Simulation summary

tetragonal Ti$_2$Co$_2$SbAs (P$\bar{4}$m2) was studied in DFT (PBE) (remark: doubtful), where its mean electronic relative permittivity equals 20.21 and its long-wavelength refractive index (mean over directions) equals 4.495.

SnSiGe2O8 (C2) was studied in DFT (PBEsol), where its mean electronic relative permittivity equals 2.966 and its long-wavelength refractive index (mean over directions) equals 1.722.

cubic CsRbKScH$_6$ (F$\bar{4}$3m) was studied in DFT (PBE), where its mean electronic relative permittivity equals 3.116.

Within PBE+D3(BJ), InAlSeTe (Pm) (remark: doubtful) is found to have a mean electronic relative permittivity of 8.634 and a long-wavelength refractive index (mean over directions) of 2.938.